{"compound": "fluorinated rutile SnO2(110) surface with 4.7 terminal and 4.7 bridging F atoms per nm²", "system": "etch step *SnF + HCl(g) → *SnF-Cl + H (on 1 F) (HCl splitting its H-Cl bond), 1.29 nm² cell", "method": "r²SCAN+rVV10", "remark": "other bonds change too; sensitive to the slab's thickness; the product isn't quite the equation's", "change in zero-point energy from the separated reactants to the product [eV]": 0.10}
{"compound": "4H-SiC(000-1) with bilayer-height steps and H termination away from the reaction site", "system": "reaction H(g) + NH2* → NH* + H2(g) (abstraction by a radical) at a surface Si atom at a step's edge, a neighbouring Si bears H, 2.62 nm² cell", "method": "r²SCAN+rVV10", "ΔE_ZPE of the overall reaction, from separated reactants to separated products [eV]": -0.09}
{"compound": "α-AlF3(01-12) at its fivefold site", "system": "ligand transfer F* + AlCl3 → Cl* + AlFCl2, which hands Cl to a top Al atom (originally bonded to 5 F), 1.92 nm² cell", "method": "r²SCAN+rVV10", "remark": "the ligand ends on another atom", "zero-point contribution to the reaction energy with reactants and products both at infinite separation [eV]": -0.01}
{"compound": "non-crystalline Si3N4 with surface concentrations [NH2] = 4.3 nm⁻² and [NH] = 4.3 nm⁻²", "system": "etch step (*N)3Si(NH2) + HF(g) → (*N)3SiF + NH3(g) (HF replacing NH2), at the Si that starts bonded to N at 1.73, N at 1.73, N at 1.79 and N at 1.79 Å, whose 1.73 Å bond breaks, 1.16 nm² cell", "method": "r²SCAN+rVV10", "remark": "its edge-sharing tetrahedra may be unusually reactive; one patch of a glass that a learned potential made; one site of one small amorphous model; the surface is metastable, as it has a lower form", "ZPE contribution to the overall reaction energy (reactants and products both separated) [eV]": 0.04}
{"compound": "bare (110) facet of RuAl", "system": "etch step ClF3(g) → Cl (on 1 Al and 2 Ru) + F (on 1 Al and 2 Ru) + F (on 1 Ru) + F (on 2 Al) (ClF3 breaking its Cl-F bond), 1.00 nm² cell", "method": "r²SCAN+rVV10", "remark": "r2SCAN+rVV10's magnetism here may be an artefact", "change in zero-point energy from the separated reactants to the product [eV]": -0.02}
{"compound": "a-SiO2 with a surface Si-CH3 concentration of 4.1 × 10¹⁴ cm⁻²", "system": "etch step (*O)3Si(CH3) + HF(g) + NH3(g) → (*O)2SiF(CH3) + *OH + NH3(g) (HF breaking the Si-O back bond, with NH3 as the proton's relay), at the Si that starts bonded to O at 1.62, O at 1.64, O at 1.67 and C at 1.85 Å, whose 1.62 Å bond breaks, 1.45 nm² cell", "method": "r²SCAN+rVV10", "remark": "may include the release of crowding strain; one patch of a glass that a learned potential made; one site of one small amorphous model", "ZPE contribution to the overall reaction energy (reactants and products both separated) [eV]": 0.07}
{"compound": "Si(100)-(2×1) passivated with one H per dimer atom (two per dimer)", "system": "etch step (*Si)2SiF2 + F2(g) → (*Si)SiF3 + *SiF (F2 breaking the Si-Si back bond; once the site has reacted with 1 HF), 1.18 nm² cell", "method": "r²SCAN+rVV10", "change in zero-point energy from the separated reactants to the product [eV]": 0.08}
{"compound": "(100)-(2×1) Si0.5Ge0.5 with one F on each dimer atom", "system": "etch step (*Si)2(*SiF)GeF + F(g) → (*Si)(*SiF)GeF2 + *Si• (F• breaking the Ge-Si back bond, from the Ge side), at a site where one Ge atom starts bonded to F at 1.74, Si at 2.40, Si at 2.41, Si at 2.46 Å, 1.22 nm² cell", "method": "r²SCAN+rVV10", "remark": "its electronic state is in doubt; one random arrangement of the alloy", "change in zero-point energy from the separated reactants to the product [eV]": 0.04}
{"compound": "Mo(110) bearing 0.9 terrace Cl per nm²", "system": "etch step *MoCl + *Cl → MoCl2(g) (the Mo is an adatom, and takes Cl from the terrace), 1.12 nm² cell", "method": "r²SCAN+rVV10", "remark": "the initial surface has a lower form; the open-shell product is less sure", "ΔZPE of reaction with the products at infinite separation [eV]": -0.04}
{"compound": "uncovered AlN(10-10) surface", "system": "reaction MoO2Cl2 → MoO2Cl* + Cl* (dissociative adsorption), 0.93 nm² cell", "method": "r²SCAN+rVV10", "zero-point correction to ΔE_rxn, from the separated reactants to the product [eV]": 0.03}
{"compound": "clean Ge(001)-2×1", "system": "reaction 2 Sb (top layer) → Sb2(g) + a dimer vacancy (desorption of a group V dimer) at the two atoms of one dimer (bare Sb and bare Sb), 2.56 nm² cell", "method": "r²SCAN+rVV10", "ΔZPE of reaction (to separated products) [eV]": -0.08}
{"compound": "amorphous InGaZnO4 with 6.9×10¹⁴ OH/cm²", "system": "reaction O-H* + O-Zr(NEtMe)3* → (O)2Zr(NEtMe)2* + HNEtMe (later ligand exchange; following O-H* + Zr(NEtMe)4 → O-Zr(NEtMe)3* + HNEtMe; the grafted Zr is bonded to one O and one OH of the surface), 1.16 nm² cell", "method": "r²SCAN+rVV10", "remark": "may be largely strain; one patch of a glass that a learned potential made; other bonds change too", "ΔZPE of reaction (to separated products) [eV]": 0.02}
{"compound": "hydroxylated monoclinic ZrO2(-111) with 4.5 bridging OH/nm²", "system": "reaction OH* + MeSO3H → O3SMe* + H2O (surface group's replacement), 1.33 nm² cell", "method": "r²SCAN+rVV10", "remark": "the product isn't quite the equation's", "ΔE_ZPE of the overall reaction, from separated reactants to separated products [eV]": -0.05}
{"compound": "clean Ru(10-10)", "system": "etch step O3(g) → O (on 2 Ru) + O2 (on 2 Ru) (O3 breaking its O-O bond), 0.92 nm² cell", "method": "r²SCAN+rVV10", "remark": "r2SCAN+rVV10's magnetism here may be an artefact", "change in zero-point energy from the separated reactants to the product [eV]": 0.03}
{"compound": "amorphous Hf2Si2O5N2", "system": "reaction Hf-O + H2O → Hf-OH + H-O of one molecule with one Hf-O bond, at one 2.11 Å bond picked as typical, with the attacked Hf bonded to 4 O and 2 N, and the leaving O to 1 Si and 2 Hf at angles of 97° and 100° to the bond", "method": "r²SCAN+rVV10", "remark": "a learned potential made the glass; other bonds change too; the attacked bond doesn't fully break", "ZPVE contribution to the reaction energy ΔEr (w.r.t. the gas-phase reactant and guest-free glass) [eV]": 0.13}
{"compound": "otherwise bare Ge(001)-(2×1)", "system": "reaction SiH2* → Si* + H2(g) (elimination from an adsorbed fragment; the group's H leaves with one of its own H atoms) bridging the two atoms of one dimer (Ge and Ge), 2.56 nm² cell", "method": "r²SCAN+rVV10", "ΔZPE of reaction (to separated products) [eV]": -0.15}
{"compound": "W(110) bearing 0.9 terrace Cl per nm²", "system": "etch step *WO2 + *Cl → WO2Cl(g) (the W is an adatom, and takes Cl from the terrace), 1.13 nm² cell", "method": "r²SCAN+rVV10", "remark": "the open-shell product is less sure", "ΔZPE of reaction with the products at infinite separation [eV]": -0.04}
{"compound": "hydrogenated amorphous silicon nitride (SiN:H) with 20% H (modelled as Si44N62H26)", "system": "reaction Si-H + H2S → Si-SH + H2 of one molecule with one Si-H bond, at one 1.48 Å bond picked as typical, with the attacked Si bonded to 2 H and 2 N, and the leaving H to 1 Si", "method": "r²SCAN+rVV10", "remark": "the glass is a bond-switching model", "ΔZPE of reaction (free gas + empty glass → reacted glass + gas-phase by-product) [eV]": -0.10}
{"compound": "fluorinated α-Al2O3(0001) with 15.3×10¹⁴ F/cm²", "system": "ligand transfer F* + SiCl4 → Cl* + SiFCl3, which hands Cl to a top Al atom (originally bonded to 3 O and 3 F), 1.37 nm² cell", "method": "r²SCAN+rVV10", "remark": "a surface atom is also pulled from its site; the product has a lower form", "zero-point contribution to the reaction energy with reactants and products both at infinite separation [eV]": -0.01}
{"compound": "clean Si(001)-(2×1) surface with P as the topmost atomic layer", "system": "reaction 2 P (top layer) → P2(g) + a dimer vacancy (desorption of a group V dimer) at the two atoms of one dimer (bare P and bare P), 2.36 nm² cell", "method": "r²SCAN+rVV10", "remark": "for the first to leave a perfect terrace", "ΔZPE of reaction (to separated products) [eV]": -0.08}
{"compound": "Ir(111) with 1.0 F per nm² on its terrace", "system": "etch step *IrF2 + *F → IrF3(g) (the Ir is an adatom, and takes F from the terrace), 1.02 nm² cell", "method": "r²SCAN+rVV10", "remark": "a structure isn't fully relaxed; the open-shell product is less sure", "ΔZPE of reaction with the products at infinite separation [eV]": -0.01}
{"compound": "Rh(111) with 4.0 Br per nm² on its terrace", "system": "etch step *RhBr2 + *Br → RhBr3(g) (the Rh is an adatom, and takes Br from the terrace), 0.99 nm² cell", "method": "r²SCAN+rVV10", "remark": "r2SCAN+rVV10's magnetism here may be an artefact; the open-shell product is less sure", "ΔZPE of reaction with the products at infinite separation [eV]": -0.02}
{"compound": "clean GaAs(001)-β2(2×4), strained by −3.0% in its plane", "system": "reaction 2 As (top layer) → As2(g) + a dimer vacancy (desorption of a group V dimer) at the two atoms of one dimer (bare As and bare As), the dimer is a top one, 2.40 nm² cell", "method": "r²SCAN+rVV10", "remark": "for the first to leave a perfect terrace", "ΔZPE of reaction (to separated products) [eV]": -0.04}
{"compound": "hydroxylated wurtzite ZnO(0001), with 5.6 bridging OH per nm²", "system": "reaction O-ZnEt* + O → O-Zn(CH2CH2)* + OH (hydrogen abstraction by a radical; following O-H* + ZnEt2 → O-ZnEt* + C2H6; the grafted Zn is bonded to one O and one OH of the surface), 1.08 nm² cell", "method": "r²SCAN+rVV10", "remark": "charge probably enters the slab's conduction band, so it's sensitive to the k-mesh and method; the polar slab has an unscreened field", "ΔE_ZPE of the overall reaction, from separated reactants to separated products [eV]": -0.10}